DFT results

r²SCAN run on PtPbS2 (P42_12) finished: total magnetic moment per atom = 0.00 μB/atom
r²SCAN run on Tb3Al6C6H2 (R-3m) finished: fractional area of the dominant set of symmetry-equivalent faces on the Wulff polyhedron = 47 %, particle elongation (Gibbs–Wulff construction) = 1
r²SCAN+rVV10 run on Cr2BrCl4F (P1) finished: calculated density = 3.25 g/cm^3, energy above the lowest-energy combination of other phases = 41 meV per atom, cohesive energy = 3.61 eV per atom
r²SCAN run on WS2–MoS2 alloy (20% MoS2) doped with Nb to 10^20.6 cm⁻³ and grown at 1000 °C at anion share 0.3 finished: log10 p (cm^-3) = 20.60, dopant supersaturation = 0.0774 eV
r²SCAN run on AgCuBeI4 (I-4) finished: ΔEf = -0.42 eV per atom
r²SCAN run on UIr2Si2 (P4/nmm) finished: calculated VBM–CBM gap = 0.00 eV [experimental value: band gap = 0 eV (CaBe2Ge2 type, a metal, no gap)]
r²SCAN+rVV10 run on LiBiO3 (lithium bismuthate) (C2/m) finished: volume = 12.7 A^3/atom
GGA-PBEsol run on Si-polar (111) surface of zinc-blende SiC with a mixed monolayer (⅓ OH, ⅔ F) under an applied strain of −0.5% finished: grafting energy = -1.05 eV per site